Computed values

DD-PBE0 on HSE06 geometries gives Mg on Si's site next to O on N's site in β-Si3N4 (space group P63/m) (charge 0, spin 1/2, on the N site with 3 Si at a mean 1.74 Å, about C1 symmetry, nucleus: Mg with 3 N at 1.91 to 2.00 Å and 1 O at 1.96 Å, part of the defect, 2.0 Å from the atom with the most spin) (remark: the isotropic part lacks core polarization) a ²⁵Mg Fermi contact term a_iso of 3.12 MHz and an anisotropic ²⁵Mg hyperfine coupling constant b (A∥ = a + 2b) of -0.18 MHz.
PBEsol on HSE06 geometries predicts that P on O's site in MgO (space group Fm-3m) (charge +2, spin 1/2, about C2 symmetry, nucleus: Mg with 5 O at 1.93 to 2.18 Å and 1 P at 2.41 Å, 2.41 Å from the atom with the most spin, mean of 2 alike) (remark: this charge is never the stable one; the isotropic part lacks core polarization) has a ²⁵Mg Fermi contact term a_iso of -8.79 MHz and an anisotropic ²⁵Mg hyperfine coupling constant b (A∥ = a + 2b) of -1.75 MHz.
PBEsol on HSE06 geometries predicts that the Mg(Zn)-V(Zn) associate in ZnO (charge 0, spin 1, about C1 symmetry, nucleus: Mg with 4 O at 1.89 to 1.98 Å, part of the defect, 3.33 Å from the atom with the most spin) (remark: the isotropic part lacks core polarization) has a ²⁵Mg Fermi contact term a_iso of 0.24 MHz and an anisotropic ²⁵Mg hyperfine coupling constant b (A∥ = a + 2b) of -0.03 MHz.
HSE06 predicts that Mg(Si) in 4H-SiC (space group #186) (4H polytype, charge 0, spin 1, on the quasi-cubic site of Si, about Cs symmetry, nucleus: Mg with 4 C at 2.06 to 2.15 Å, part of the defect, 2.15 Å from the atom with the most spin) (remark: the isotropic part lacks core polarization) has a ²⁵Mg Fermi contact term a_iso of 9.50 MHz and an anisotropic ²⁵Mg hyperfine coupling constant b (A∥ = a + 2b) of 1.77 MHz.
PBEsol on HSE06 geometries predicts that the Mg(Al)-V(Al) associate in α-Al₂O₃ (charge -1, spin 1/2, about C1 symmetry, nucleus: Mg with 5 O at 1.90 to 2.07 Å, part of the defect, 3.74 Å from the atom with the most spin) (remark: the ground state is unsure; the isotropic part lacks core polarization) has a ²⁵Mg Fermi contact term a_iso of 0.12 MHz and an anisotropic ²⁵Mg hyperfine coupling constant b (A∥ = a + 2b) of -0.07 MHz.
PBEsol on HSE06 geometries gives Mg on Si's site next to a vacancy of O in alpha-quartz SiO2 (space group P3221) (charge +1, spin 1/2, about C1 symmetry, nucleus: Mg with 3 O at 1.80 to 1.96 Å, part of the defect, 1.96 Å from the atom with the most spin) (remark: HSE06, which gave the structure, may spread the hole too far; the isotropic part lacks core polarization) a ²⁵Mg Fermi contact term a_iso of 3.78 MHz and an anisotropic ²⁵Mg hyperfine coupling constant b (A∥ = a + 2b) of -0.17 MHz.
DD-PBE0 on HSE06 geometries predicts that Mg on Sn's site in rutile SnO2 (space group P42/mnm) (charge -1, spin 1/2, about Cs symmetry, nucleus: Mg with 6 O at 2.02 to 2.20 Å, part of the defect, 2.2 Å from the atom with the most spin) (remark: the isotropic part lacks core polarization) has a ²⁵Mg Fermi contact term a_iso of 1.51 MHz and an anisotropic ²⁵Mg hyperfine coupling constant b (A∥ = a + 2b) of -0.25 MHz.
PBEsol on HSE06 geometries gives Mg(Ti) in rutile TiO₂ (charge -1, spin 1/2, about Cs symmetry, nucleus: Mg with 6 O at 2.03 to 2.08 Å, part of the defect, 2.08 Å from the atom with the most spin) (remark: this charge is never the stable one; the isotropic part lacks core polarization) a ²⁵Mg Fermi contact term a_iso of 1.80 MHz and an anisotropic ²⁵Mg hyperfine coupling constant b (A∥ = a + 2b) of -0.19 MHz.
HSE06 predicts that Mg(C) in diamond (C) (charge +1, spin 3/2, about Td symmetry, nucleus: Mg with 12 C at 1.87 to 2.56 Å, part of the defect, 1.87 Å from the atom with the most spin) (remark: the isotropic part lacks core polarization) has a ²⁵Mg Fermi contact term a_iso of 14.2 MHz and an anisotropic ²⁵Mg hyperfine coupling constant b (A∥ = a + 2b) of 0.00 MHz.
DD-PBE0 on HSE06 geometries gives Mg on Zn's site next to a vacancy of Zn in InGaZnO4 (space group P2/m) (Ga and Zn ordered in rows, charge -1, spin 1/2, about C1 symmetry, nucleus: Mg with 5 O at 1.98 to 2.09 Å, part of the defect, 4.02 Å from the atom with the most spin) (remark: this charge is never the stable one; the isotropic part lacks core polarization) a ²⁵Mg Fermi contact term a_iso of 0.02 MHz and an anisotropic ²⁵Mg hyperfine coupling constant b (A∥ = a + 2b) of -0.06 MHz.
HSE06 gives Mg(Ga) in monoclinic Ga₂O₃ (charge +1, spin 1, on the Ga site with 6 O at a mean 2.00 Å, about C1 symmetry, nucleus: Mg with 6 O at 1.99 to 2.15 Å, part of the defect, 2.15 Å from the atom with the most spin) (remark: the isotropic part lacks core polarization) a ²⁵Mg Fermi contact term a_iso of 1.61 MHz and an anisotropic ²⁵Mg hyperfine coupling constant b (A∥ = a + 2b) of 0.12 MHz.
DD-PBE0 on HSE06 geometries predicts that Mg on Si's site in diamond cubic Si (space group Fd-3m) (charge 0, spin 1, about C3v symmetry, nucleus: Mg with 4 Si at 2.49 to 2.61 Å, part of the defect, 2.58 Å from the atom with the most spin) (remark: the isotropic part lacks core polarization) has a ²⁵Mg Fermi contact term a_iso of 2.60 MHz and an anisotropic ²⁵Mg hyperfine coupling constant b (A∥ = a + 2b) of 1.41 MHz.
PBEsol on HSE06 geometries predicts that Mg(Hf) in monoclinic HfO₂ (space group #14) (charge -1, spin 1/2, about C1 symmetry, nucleus: Mg with 6 O at 2.02 to 2.25 Å, part of the defect, 2.17 Å from the atom with the most spin) (remark: this charge is never the stable one; the isotropic part lacks core polarization) has a ²⁵Mg Fermi contact term a_iso of 1.95 MHz and an anisotropic ²⁵Mg hyperfine coupling constant b (A∥ = a + 2b) of -0.16 MHz.
PBEsol on HSE06 geometries predicts that the F(O)-Mg(In) associate in bixbyite In₂O₃ (charge +1, spin 1/2, on the In site with 6 O at a mean 2.18 Å, about C1 symmetry, nucleus: Mg with 5 O at 2.07 to 2.22 Å and 1 F at 2.14 Å, part of the defect, 2.22 Å from the atom with the most spin) (remark: the isotropic part lacks core polarization) has a ²⁵Mg Fermi contact term a_iso of 1.60 MHz and an anisotropic ²⁵Mg hyperfine coupling constant b (A∥ = a + 2b) of -0.14 MHz.